Simulation summary

## Ag6 Cu6 Sb1 Sn3 in Pmm2, #25, -1.5% isotropic strain within the (001) plane
DFT-PBEsol results
remark: doubtful
density of states within about 0.4 eV of the Fermi level: 0.263 states/eV per atom
energy relative to the unstrained cell: 1.747 meV/atom